Calculated properties

Q: What does r²SCAN give for Sr2PdAlO6 [No. 87]?
A: The free-carrier plasma frequency is 1.95 eV, the rms band velocity at the Fermi level is 1.90 ×10⁵ m/s, the bulk resistivity × electron mean free path is 25.8 ×10⁻¹⁶ Ω m², the plasma frequency along the direction where it is lowest is 1.85 eV, the maximum Drude plasma frequency is 2.12 eV and the best-axis ρλ is 21.9 ×10⁻¹⁶ Ω m².